fluorinated bixbyite In2O3(111), with 3.4 F per nm², reaction In* + F* + NH3(g) → In(NH2)* + HF(g) at a top In atom (originally bonded to 3 O and 3 F), 1.78 nm² cell
functional: rev-vdW-DF2//r2SCAN+rVV10
remark: not checked against measurements
reaction energy of the ligand's uptake: 0.49 eV

a shorted capacitor of tetragonal (P4mm) PbTiO3 (001) on SrO-ended SrRuO3(001) and under Au(001), 17 cation planes thick, ending in TiO2, cubic perovskite SrRuO3 and fcc Au strained to fit the film, abrupt single-domain model, polarized away from the top interface
functional: r2SCAN+rVV10
remark: not checked against measurements; the top electrode is strained by up to 5.7%; sensitive to the k-mesh; carriers spilled into the film in r2SCAN+rVV10, so barriers and fields reflect a pinned band edge, not the interface
mid-film electric displacement: 61.2 μC/cm2

outward diffusion of O at the stepped Rh(211) surface, the most weakly bound atom of an adsorbed layer of 5.6 O atoms/nm² (4 per cell), with the others left on the surface, from its most stable site 2.15 to 4.3 Å deep to that up to 2.15 Å deep
functional: r2SCAN+rVV10 on rescaled rev-vdW-DF2 geometries
remark: not checked against measurements; the slab may have a lower magnetic state
overall energy barrier without zero-point correction: 1.19 eV

surface reaction H$_{2}$(a) → 2 H(a) on iridium (211) precovered with 2.2 hfac per square nanometre, 1.82 nm² cell, hfac: hexafluoroacetylacetonate
functional: rev-vdW-DF2
remark: this method missed its lab check on clean surfaces' barriers; the saddle is mainly another motion than the bond's breaking; the clean surface's value is doubtful; the clean surface's cell may differ in width
difference in gas-referenced transition-state energy between the covered and clean surfaces (covered − clean): -0.28 eV

Cd-substituted 4H-SiC (P63mc, 2.78% of C atoms replaced, dopant density 1.3×10²¹ cm⁻³), periodic array of neutral dopants, site beside 4 Si (hexagonal), at the undoped r2SCAN lattice, site symmetry 3m, no spin-orbit coupling
functional: LAK on r2SCAN geometries
remark: not checked against measurements
calculated energy gap of the pure host crystal: 3.008 eV

F on Sb's site in free-standing monolayer antimonene (buckled honeycomb)
functional: hybrid DFT (HSE06)
remark: the same atoms are lower as another defect; such values missed their lab check
charge-state transition level (0/-) referenced to the VBM: 1.53 eV
charge-state transition level (0/-) under the CBM: 0.28 eV
absolute (0/-1) transition level (vacuum level = 0): -3.72 eV

F loss from AlF$_{3}$* to give AlF$_{2}$* and F* on the Al-terminated (110) facet of Al$_{3}$Ta already carrying 8.6 C adatoms per nm², 1.4 nm² cell
functional: r2SCAN+rVV10//rev-vdW-DF2
remark: the same calculation in rev-vdW-DF2 missed its lab check on clean surfaces' barriers; the layer has a lower arrangement that the search missed; the surface itself rearranges; counts from the reactant's rearranged layer; the top may be too high, as its layer is in a higher form than the reactant's; may include a further rebuilding of the surface; it binds differently on the clean surface
difference in gas-referenced transition-state energy between the covered and clean surfaces (covered − clean): -1.11 eV

Si(100)-2×1 with both atoms of every dimer capped by a single H, reaction Si-H* + Fe(iPr-amd)2 → Si-Fe(iPr-amd)* + HiPr-amd (ligand exchange on a hydrogen-ended surface; iPr-amd = N,N'-diisopropylacetamidinato), 1.18 nm² cell
functional: rev-vdW-DF2//r2SCAN+rVV10
remark: not checked against measurements
E$_{ads}$ of the unreacted molecule (negative = bound): -0.81 eV
E$_{rxn}$ (separated products vs. separated reactants): 0.44 eV
E$_{rxn}$ at the most stable site found (separated products vs. separated reactants): 0.25 eV
reaction energy from separated reactants to adsorbed products, before desorption: -0.97 eV
desorption energy of the volatile product: 1.41 eV

ordered Mg$_{0.5}$Zn$_{0.5}$O (space group Pmc2$_{1}$), nickel dopant on a zinc site, an ordered alloy
functional: r2SCAN with HSE06 band edges
remark: such peaks were too low in GaN; this method missed its lab check on levels
free-to-bound emission peak (radiative electron capture, initial q = +1): 1.13 eV

parallel bilayer of H-WTe2 on GaS in AbbA BcB stacking, sites lettered from the bottom, anions in capitals, strained to a common lattice
functional: HSE06-D3(BJ) on r2SCAN+rVV10 geometries
remark: not checked against measurements
electrostatic potential offset between vacuum plateaus (top minus bottom): -42.3 mV

amorphous Ga-Zn mixed oxide with a molar Ga-to-Zn ratio of 1:1, O atom (bonded to 1 Ga and 3 Zn; 3.46 Å from the defect) at interstitial H (charge -1; as H on metal; nearest metals Zn at 1.7 Å, Ga at 1.8 Å, Zn at 2.6 Å, Ga at 2.7 Å and Zn at 2.7 Å)
functional: DFT (r2SCAN)
remark: not checked against measurements; a learned potential made the glass; usually not the lowest form at this charge; without the cell's charged background, about 0.2 eV higher per unit of positive charge; with the core hole its sign may differ
initial-state O 1s core-level binding energy shift relative to the O average in the defect-free film: 0.27 eV
defect-induced initial-state shift in the O 1s binding energy of the same atom: 0.11 eV

α-cristobalite SiO$_{2}$(101) with 4.9 Q³ silanols/nm², surface O atom (bonded to Si, and to W of the adsorbate; 0.1 Å below the adsorbate-free surface's top heavy atom; one of 2 alike) beside the adsorbed product of the step O-H* + O-WF5* → (O)2WF4* + HF (earlier: WF6 binds at O-H and loses F as HF), coverage 0.61 per nm²
functional: r2SCAN on r2SCAN+rVV10 geometries
remark: the product may have lower forms
ground-state Bader charge of O: -1.29 e
q$_{Bader}$(O) with the core hole (hole charge included): -0.79 e
max–min spread in initial-state O 1s chemical shifts among like atoms: 0.05 eV

single interstitial Y atom in a-Cu$_{50}$Zr$_{50}$, relaxed from the largest voids, mean over sites
functional: RPBE on r2SCAN geometries
remark: the same calculation in r2SCAN missed its lab check; a learned potential made the glass; some hops end in hardly any well; single hops understate the barrier to diffusion
lowest hopping barrier (single jump): 1.40 eV

amorphous phase of InGaZnO$_{4}$, reaction Ga-O + H2O → Ga-OH + H-O of one molecule with one Ga-O bond, at one 1.84 Å bond picked as typical, with the attacked Ga bonded to 4 O, and the leaving O to 2 Ga and 1 Zn at angles of 118° and 122° to the bond
functional: transition-state theory on r2SCAN+rVV10
remark: not checked against measurements; a learned potential made the glass; other bonds change too; may be several orders of magnitude too high; the search is unsure in glasses with a metal; includes the molecule's move from another atom, where it may react more easily; the attacked bond doesn't fully break; no tunnelling or back reaction
log10 of the reaction rate constant k in s⁻¹ at 25 °C, starting from the molecular precursor state beside the bond: 11.3

beta-Si3N4 (space group P63/m), B on Si's site next to Si on N's site, on the N site with 3 Si neighbours at a mean 1.73 Å, net spin 1 μB at charge +1 and 0 μB at charge 0
functional: HISS
remark: the same atoms are lower as another defect; such values missed their lab check
vertical emission energy for radiative capture of an electron by the defect in charge state +1: 3.29 eV
vertical photoionisation energy for electron release from charge state 0: 5.55 eV
E$_{em}$ for hole capture at q = 0 (vertical, if radiative): 1.07 eV
vertical absorption energy for exciting a valence band electron to the defect at charge +1: 3.34 eV

ordered Mg$_{0.75}$Cd$_{0.25}$Te (space group P$\bar{4}$3m), niobium dopant on a cadmium site, an ordered alloy
functional: DD-RSH-CAM
remark: spin-orbit coupling matters here, and is left out; less sure for a partly filled d or f shell
charge-state transition level (+/0) referenced to the VBM: 2.09 eV
charge-state transition level (+/0) under the CBM: 1.27 eV